Simulation summary

Q: What does r2SCAN give for Pt<sub>3</sub>Pd<sub>4</sub>P<sub>2</sub> [P-1]?
A: The width of the photon-energy range with hyperbolic dispersion is 0.00 eV and the avg. Im ε<sub>inter</sub> for λ from 800 to 2500 nm is 44.

Task: estimate the r2SCAN+rVV10 result for K3Se2S [P-62m].
Answer: E_above_hull 0.0 meV/atom, cohesive energy 2.99 eV/atom and mass density 2.63 g/cm^3

Q: What does r2SCAN+rVV10 give for Np<sub>2</sub>RbSbS<sub>8</sub> [Cm]?
A: The m<sub>e</sub>*[100] is 2.5 m_0 and the electron effective mass along b is 21 m_0.

Task: estimate the r2SCAN result for In<sub>2</sub>ScY<sub>2</sub> [P4/mbm].
Answer: reflectivity for light of wavelength 450 nm 38 %, reflectivity for light of wavelength 550 nm 40 %, reflectivity for light of wavelength 633 nm 49 % and reflectivity for light of wavelength 650 nm 52 %

Task: estimate the r2SCAN+U result for Y2MnF8 [No. 12].
Answer: elastic stiffness constant C<sub>46</sub> 9.5 GPa

Q: What does r2SCAN give for Zn<sub>3</sub>ZrSc<sub>2</sub> [P-3m1]?
A: The shortest Sc–Zn bond length is 2.88 Å and the shortest Zr–Zn bond length is 2.88 Å.

Task: estimate the r2SCAN+rVV10 result for ordered CaTe<sub>0.8</sub>S<sub>0.2</sub> [Immm].
Answer: Bader volume averaged over Ca sites 14.5 Å3, Bader volume averaged over Te sites 47.7 Å3 and Bader volume averaged over S sites 37.7 Å3

Q: What does r2SCAN shifted to the HSE06 gap give for SnAcCaN<sub>3</sub> [Pmmn]?
A: The theoretical absorption onset relative to the band gap is 0.10 eV, the energy at which direct absorption first reaches 10 per micrometre is 3.20 eV, the absorption coefficient at 589 nm from direct transitions is 1.3 per μm and the ideal solar conversion efficiency of a 0.5 micron thick PV cell without phonon-assisted absorption is 24.4 %.

Task: estimate the r2SCAN result for Ti2MnCo [Fm-3m].
Answer: largest spin magnetic moment in an atom-centered sphere 0.81 Bohr magnetons

Task: estimate the r2SCAN+rVV10 shifted to the HSE06 gap result for SmRbS<sub>2</sub> [R-3m].
Answer: long-wavelength refractive index 2.15, clamped-ion dielectric permittivity ε(∞) 4.64, index of refraction at 589 nm 2.26, static electronic birefringence 0.098, birefringence at 589 nm 0.123 and Abbe number V<sub>d</sub> 15

Task: estimate the r2SCAN+U shifted to the HSE06 gap result for FeMnAc<sub>2</sub>O<sub>6</sub> [Cmmm].
Answer: theoretical absorption onset relative to the band gap 0.22 eV, energy at which direct absorption first reaches 10 per micrometre 3.67 eV, absorption coefficient at 589 nm from direct transitions 0.00 per μm and ideal solar conversion efficiency of a 0.5 micron thick PV cell without phonon-assisted absorption 8.3 %

Task: estimate the r2SCAN result for Ga<sub>4</sub>Pt<sub>3</sub>MgBa<sub>2</sub> [P-4m2].
Answer: C<sub>abs</sub>/V of a small sphere in water (400–700 nm) 25 μm²/μm³ and C<sub>abs</sub>/V of a small sphere in water (700–1350 nm) 6.1 μm²/μm³